## rhombohedral boron subnitride B$_{13}$N$_{2}$, (21$\bar{3}$1)-oriented surface, terminated by a half-occupied layer of B, with B, 2 B, N, B, N, 2 B, B, 2 B, 2 B and 2 B beneath and, on the other side, terminated by a half-occupied layer of B, with 2 B, 2 B, B, 2 B, N, B, N, 2 B, B and 2 B beneath
DFT-r2SCAN results
mean tensile surface stress averaged over directions: 2.5 N/m

## V$_{x}$Hf$_{1-x}$B$_{2}$ (x = 0.25) [P6/mmm], chemically disordered alloy
DFT-r2SCAN results
volume: 9.4 Å³ per atom

## SrRu$_{2}$P$_{2}$ [I4/mmm], (001)-oriented surface, terminated by a half-occupied layer of Sr, with P beneath
DFT-r2SCAN results
outer atoms move out from slab middle (Sr): -0.35 Å

## Mg$_{3}$ZnIn$_{2}$ [P4/mmm], (100)-oriented surface, terminated by Mg (out of 3 Mg), with 2 In (out of ZnIn$_{2}$) and 3 Mg beneath
DFT-r2SCAN results
work function: 3.73 eV